Relaxed structures from a DFT study of Ag on Zn's site next to Mg on Zn's site in ZnO (P63mc)

They can include metastable forms, forms that only their symmetry keeps from distorting, and reference structures, such as a clean host or a free molecule. Many lattices were held, and may come from another functional. Learned potentials proposed many of the starting structures, and made any amorphous part.

A supercell with the defect (1 Ag, 1 Mg, 70 O and 68 Zn atoms, charge +1, net moment 2 μB), relaxed in HSE06:
140
Lattice="0 11.2078 -5.2115 8.0885 -8.4059 -5.2115 -8.0885 -8.4059 -5.2115" pbc="T T T"
O 0.009 -9.339 -13.669
O -0.016 -3.722 -13.652
Zn -0.033 -7.493 -13.032
Zn -1.625 -4.669 -13.018
Zn 1.607 -4.605 -13.021
Zn -3.22 -1.886 -13.027
Zn 3.236 -1.854 -13.027
Zn -0.002 -1.846 -13.019
O -0.027 -13.01 -11.065
O 1.623 -10.261 -11.054
O -1.618 -10.246 -11.061
O -3.231 -7.464 -11.053
O 0.014 -7.469 -11.073
O 3.231 -7.469 -11.069
O 1.621 -4.673 -11.064
O -3.201 -1.918 -11.052
O 3.241 -1.867 -11.053
O -4.695 0.762 -11.082
O -1.583 0.916 -11.054
O 1.633 0.927 -11.054
O 4.864 0.936 -11.054
O -1.595 -4.691 -11.049
O 0.019 -1.875 -11.047
Ag -6.343 1.934 -10.553
Zn -0.098 -14.844 -10.404
Zn -1.646 -12.104 -10.424
Zn 1.609 -12.126 -10.426
Zn 0.006 -9.336 -10.425
Zn -1.607 -6.55 -10.418
Zn 1.621 -6.536 -10.419
Zn -3.213 -3.775 -10.424
Zn 0.004 -3.736 -10.414
Zn 3.236 -3.73 -10.42
Mg -4.814 -1.047 -10.416
Zn -1.605 -0.957 -10.424
Zn 1.626 -0.935 -10.412
Zn 4.851 -0.932 -10.421
Zn -3.174 1.854 -10.427
Zn 0.025 1.861 -10.421
Zn 3.235 1.869 -10.423
Zn 6.427 1.911 -10.415
O 0.01 -9.338 -8.451
O 1.614 -6.536 -8.45
O 4.841 -6.531 -8.454
O -6.474 -3.735 -8.457
O 6.459 -3.722 -8.462
O -4.846 -0.956 -8.461
O -3.234 1.864 -8.456
O 6.476 1.87 -8.453
O -4.858 4.676 -8.455
O -1.629 4.667 -8.454
O 1.612 4.661 -8.45
O 4.853 4.657 -8.453
O -1.621 -12.138 -8.447
O 1.618 -12.141 -8.45
O -3.221 -9.337 -8.447
O 3.24 -9.335 -8.448
O -4.851 -6.531 -8.446
O -1.617 -6.545 -8.442
O -3.23 -3.744 -8.445
O 0 -3.734 -8.438
O 3.229 -3.729 -8.445
O -1.613 -0.939 -8.442
O 1.62 -0.934 -8.433
O 4.852 -0.929 -8.445
O -6.457 1.875 -8.431
O 0.006 1.863 -8.442
O 3.236 1.865 -8.445
Zn -4.808 -10.311 -7.862
Zn -1.6 -10.273 -7.82
Zn 1.624 -10.273 -7.82
Zn 4.851 -10.27 -7.824
Zn -3.237 -7.47 -7.823
Zn 0.003 -7.475 -7.814
Zn 3.23 -7.469 -7.819
Zn -4.854 -4.658 -7.827
Zn -1.613 -4.676 -7.817
Zn 1.617 -4.67 -7.818
Zn 4.849 -4.663 -7.827
Zn -6.464 -1.875 -7.811
Zn -3.222 -1.881 -7.812
Zn 0.006 -1.868 -7.804
Zn 3.236 -1.865 -7.808
Zn 6.467 -1.865 -7.823
Zn -4.8 0.885 -7.813
Zn -1.607 0.928 -7.825
Zn 1.622 0.932 -7.808
Zn 4.849 0.936 -7.818
Zn -3.242 3.734 -7.824
Zn -0.008 3.734 -7.833
Zn 3.232 3.734 -7.823
Zn -1.624 6.532 -7.831
Zn 1.616 6.52 -7.824
O -6.549 -7.267 -5.869
O -0.013 3.74 -5.854
O -0.045 9.316 -5.857
O -3.269 -7.488 -5.837
O -0.013 -7.48 -5.838
O 3.225 -7.475 -5.843
O 6.452 -7.457 -5.847
O -1.625 -4.677 -5.837
O 1.611 -4.677 -5.84
O 4.849 -4.663 -5.849
O -4.854 -4.64 -5.848
O -3.232 -1.859 -5.837
O 0.006 -1.866 -5.814
O 3.234 -1.866 -5.821
O -1.629 0.937 -5.848
O 1.615 0.932 -5.821
O -3.244 3.74 -5.85
O 3.238 3.733 -5.843
O -1.615 6.549 -5.848
O 1.632 6.525 -5.842
Zn -4.84 -6.482 -5.211
Zn -1.63 -6.547 -5.221
Zn 1.606 -6.544 -5.216
Zn 4.824 -6.524 -5.217
Zn -3.23 -3.723 -5.214
Zn -0.004 -3.747 -5.221
Zn 3.228 -3.745 -5.222
Zn -4.851 -0.931 -5.21
Zn -1.619 -0.924 -5.218
Zn 1.624 -0.931 -5.197
Zn 4.854 -0.922 -5.218
Zn -3.24 1.876 -5.218
Zn -0.014 1.876 -5.234
Zn 3.24 1.871 -5.219
Zn 1.609 4.647 -5.225
Zn -1.629 4.67 -5.225
Zn 0.014 7.407 -5.209
O -0.025 1.889 -3.254
O 3.24 -3.766 -3.241
O -3.234 -3.731 -3.235
O 0.002 -3.738 -3.23
O -1.615 -0.925 -3.23
O 1.64 -0.922 -3.176
Zn -0.004 -1.871 -2.676
Zn 1.597 0.989 -2.658
Zn -1.632 0.95 -2.618
Zn -0.013 3.757 -2.618
